Q: What does r²SCAN+D3(BJ) give for a neutral Se vacancy (site 2 of 5) in Hf4S2Se5Te (space group Pm) (48-atom cell, from the pure elements) (remark: doubtful)?
A: The formation enthalpy is 3.9 eV.

Q: What does optB88-vdW give for a neutral Ni vacancy in Mo3Ni (space group Pm-3n) (32-atom cell)?
A: The near-Fermi-level density of states (DOS, window half-width ≈ 0.4 eV) is 1.077 states/eV per atom.

Task: estimate the AM05 result for a neutral titanium monovacancy (VTi) in a sheet of ZrTi2Se6 (27-atom supercell) (remark: doubtful).
Answer: valence band maximum below the vacuum level 5.7 eV

Q: What does PET-OMAD-S (machine-learned potential) give for Ru3Ga (space group P63/mmc) (remark: doubtful: the cell is unstable against strain in DFT)?
A: The bulk modulus K is 274 GPa.

Task: estimate the CAM-B3LYP result for a fluorine substitutional on oxygen (FO) (3-fold site) in CsOsNO3 (space group Pnma) (substituted fraction x = 1/12) (remark: doubtful).
Answer: calculated width of the largest electronic gap close to EF 5.834 eV

Task: estimate the HSE result for the (100) face of Nb2Ni (space group I4/mcm) (film 12.3 angstroms in thickness).
Answer: work function Φ 3.6 eV

Q: What does GGA-PBEsol give for As substituting for N in MgZr3N (space group Pmmm) (1 in 6)?
A: The substitutional energy is 3.9 eV.

Task: estimate the HSE result for CsKCd2Sb2 (space group P-3m1).
Answer: calculated lowest direct bandgap 0.693 eV

Q: What does GGA-PBEsol give for Ti2NbC (space group C2/m)?
A: The speed of sound (shear waves, polycrystal) is 3.264 km/s and the Debye temperature derived from elastic moduli is 453.0 K.

Task: estimate the r²SCAN result for a neutral In vacancy (site 2 of 4) in In2AlAs2Sb (space group P1) (24-atom cell, from the pure elements) (remark: doubtful).
Answer: formation enthalpy 2.7 eV

Q: What does r²SCAN give for a neutral manganese monovacancy (VMn) in H2MnAsO5 (space group C2/c) (36-atom supercell) (remark: not the ground state)?
A: The net spin magnetization integrated over the cell is 9 Bohr magnetons and the maximum local spin moment is 2.845 Bohr magnetons.

Q: What does DFT-LDA give for the (100) surface of MgSO4 (space group I-4) (13.1 Å film) (remark: doubtful: it includes the strain energy of another functional's geometry)?
A: The surface energy per unit area is 0.5 J m⁻².